DFT results

Task: estimate the harmonic transition-state theory on r²SCAN+rVV10//rev-vdW-DF2 result for SiH₂Cl(ads) → SiH₂(ads) + Cl(ads) on the Mo(111) surface (remark: the same calculation in rev-vdW-DF2 missed its lab check on barriers; no saddle was found on the path).
Answer: log10 of the backward rate constant in s⁻¹ (300 °C, per site at unit coverages) 5.2